Simulation summary

* Sr2NiTaO6 in Fm-3m: r²SCAN+U log moment slope with log volume 2.14, hydrostatic bulk modulus 159 GPa
* CeNiC₂ in Amm2: r2SCAN log moment slope with log volume 1.57, hydrostatic bulk modulus 134 GPa
* TiVAl in P63/mmc: r2SCAN log moment slope with log volume 1.90, hydrostatic bulk modulus 113 GPa
* Ba8Se3S4 in C2/m: r²SCAN+rVV10 log moment slope with log volume -0.94, hydrostatic bulk modulus 37.8 GPa
* ZrNbO₄ in I4₁md: r2SCAN log moment slope with log volume 0.33, hydrostatic bulk modulus 221 GPa
* VTeSe₄ in P1̄: r²SCAN+rVV10 log moment slope with log volume 1.39, hydrostatic bulk modulus 21.6 GPa
* Tb₂Co₂Al in Immm: r2SCAN (remark: 4f moments left out) log moment slope with log volume 3.42, hydrostatic bulk modulus 79.6 GPa
* LaMn₂Si₃ in Cmcm: r2SCAN log moment slope with log volume 1.84, hydrostatic bulk modulus 104 GPa
* ZnPtAsO₆ in P3̄1c: r2SCAN log moment slope with log volume 0.08, hydrostatic bulk modulus 149 GPa
* Dy-123 (Dy-123): r2SCAN (remark: 4f moments left out) log moment slope with log volume 0.66, hydrostatic bulk modulus 122 GPa
* BaYCoMnO₅ in Cm: r²SCAN+U log moment slope with log volume 0.27, hydrostatic bulk modulus 134 GPa
* Zr₂CoPd in C2/m: r2SCAN log moment slope with log volume 3.78, hydrostatic bulk modulus 138 GPa